Within DFT (LDA), BeZn$_3$S$_2$Se$_2$ in Amm2 is found to have a mean electron mass of 0.20 m_e. MgAl$_2$Se$_4$ in I-42m (+3% biaxial strain in the (001) plane) was studied in QSGW, where its calculated smallest direct gap equals 3.937 eV. Rb2AgTlI4 in P2/m was studied in DFT (LDA), where its energy of formation equals -1.1 eV/atom. AuCu$_2$VSe$_4$ in P-42m was studied in DFT-r2SCAN, where its volume equals 23 Å³/atom. Ba$_5$AsP$_7$ in Cm was studied in DFT-r2SCAN (remark: without LO-TO splitting), where its top optical phonon equals 423 cm-1. Within DFT-r2SCAN, AgCuIn$_2$Se$_4$ in I-42m is found to have an energy of formation of -0.5 eV/atom. molybdenum diboride in P6$_3$/mmc was studied in DFT (LDA), where its energy of formation equals -0.5 eV/atom. Measurements on MoB2 (hexagonal, P6/mmm) find a formation enthalpy of -96.3 kJ/mol, or -0.333 eV/atom (298 K). Within DFT-r2SCAN, Ag3PO4 in P-3m1 (+1% uniaxial strain along [11-20], other dimensions held) (remark: without LO-TO splitting) is found to have a top optical phonon of 998 cm-1. Within MVS, silicon diselenide in I-42d (at 6 GPa) is found to have a calculated band gap of 2.4 eV. As measured, SiSe2 (phase not stated) at ambient pressure has a band gap of 2.4 eV. Within DFT-HSE06, Mg4Mn4Sn2SiGe in Imm2 is found to have a calculated band gap of 0.0 eV. Within DFT (LDA), Y$_2$ScInO in P4/mmm is found to have an energy of formation of -1.7 eV/atom. CaRuNiO$_6$ in P312 was studied in DFT-HSE06 (remark: doubtful: the run may have ended in a false, metastable or unconverged electronic or spin state), where its density of states within about 0.2 eV of the Fermi level equals 0.210 states/eV per atom.